First-principles data

Ni4Br5Cl3 [P1]
functional: rVV10
mean atomic volume: 23.0 A^3/atom

hexagonal Ba$_2$AgAuAs$_2$(11-20) surface [P-6m2], 6.8 Å thick film
functional: hybrid DFT (HSE06)
theoretical E$_g$: 0.48 eV

HfNbZr2Ti4As4 [Amm2]
functional: AM05
theoretical E$_g$: 0.00 eV

rhombohedral Ni$_2$ZrSnO$_6$ [R3], neutral zirconium self-interstitial ($\mathrm{Zr_{i}}$), simulation box of 40 atoms
functional: HISS
remark: not the ground state
theoretical electronic gap between occupied and empty levels: 1.533 eV
total spin magnetic moment of the cell: 14 μB
max. atomic spin moment m$_s$: 1.746 μB

monoclinic AlCu(010) surface [P2$_1$/m], 11.9 Å thick film
functional: hybrid DFT (HSE06)
work function φ: 4.64 eV

orthorhombic SbSBr [Pnma], neutral antisite sulfur on the antimony sublattice ($\mathrm{S_{Sb}}$), simulation box of 24 atoms
functional: r2SCANh
remark: doubtful
theoretical largest spacing between adjacent energy levels near the Fermi level: 0.862 eV
lab value: undoped SbSBr (Pnma): band gap = 2.2 eV (single crystal, photoconductivity spectrum)

tetragonal Ge$_4$Si(001) surface [I4$_1$/amd], film thickness: 14.0 Å, termination: H
functional: hybrid DFT (HSE06)
theoretical E$_g$: 1.49 eV
lab value: bulk Ge0.8Si0.2 (alloy, Fd-3m): band gap = 0.86 eV (single crystal)

tetragonal Mo$_2$RhCo [P4/mmm], niobium on the molybdenum site ($\mathrm{Nb_{Mo}}$), 1 out of 16
functional: DFT (r2SCAN)
energy of substitution: -0.45 eV